Simulation summary

According to the study of adsorption in HSE06 (starting from r2SCAN's structures), the orthorhombic Ba3Hf5O13 (001) surface [Pmma, No. 51] has a HSE06 adsorption energy of C of 5.15 eV.

At the r2SCAN+rVV10 level, the monoclinic Hg3Cd8TcTe8Se4 (010) surface [Cm, No. 8] shows a surface energy per unit area of 0.34 J/m^2.

According to HSE06, orthorhombic BaBiO2(IO3) [Cmc21, No. 36] has a theoretical minimum direct band gap of 3.72 eV, a theoretical SOC-corrected band gap of 3.57 eV, a mass per unit volume of 5.94 g/cm^3 and a formation energy ΔE_cp relative to the most competing phases of 30 meV/atom.

At the r2SCAN+rVV10 level, CdZn3S4 [R3m] shows a mass per unit volume of 4.39 g/cm^3, a formation energy ΔE_cp relative to the most competing phases of 24 meV/atom and an E_coh of 3.22 eV per atom.

At the r²SCAN level, DyNbO4 [I41/a] (remark: without LO-TO splitting) shows a highest optical phonon frequency at Γ of 801 cm^-1.

At the HSE06 level, orthorhombic Sr2BiGaS5 [Pnma, No. 62] shows a theoretical minimum direct band gap of 3.02 eV and a theoretical SOC-corrected band gap of 2.52 eV.

At the r²SCAN level, Ba4Sr3LaIr4Ta4O24 [P-43m] shows a ΔH_f of -2.65 eV per atom.

According to r2SCAN+rVV10, for its lowest face, CsNi25Sn5Te10 [P4/m] has a γ_s of 0.14 J/m^2 and a work function of 2.88 eV.

According to derived from HSE06, and from the study of doping limits (r2SCAN+rVV10, against HSE06's band edges), Na2Hg2CdS4 [Pbcn] has a width of the Fermi-level window between the doping limits of 1.19 eV.

According to r²SCAN, monoclinic Li3CaYSiN4 [C2/m, No. 12] has a ΔH_f of -1.17 eV per atom.

At the r2SCAN+D4 level, the orthorhombic GaGe2Si15Te2 (001) surface [Cmc21, No. 36] shows a surface energy per unit area of 0.10 J/m^2.

According to HSE06, monoclinic Na7Mg8CdOF23 [Pm, No. 6] has a theoretical SOC-corrected band gap of 5.30 eV.

At the r²SCAN level, cubic LaPd6ThS8 [Pm-3, No. 200] shows a ΔH_f of -1.13 eV per atom.

According to r²SCAN, monoclinic Sr3Ni2In3 [C2/m, No. 12] has a volume of 27.2 A^3/atom.

According to r²SCAN, CsNO2 [P3121] has a G-modulus of 8 GPa and an elastic modulus (E) of 20 GPa.

According to r²SCAN, the (01-12) surface of GdRu15RhGe15 [R3] has a surface energy per unit area of 1.64 J/m^2.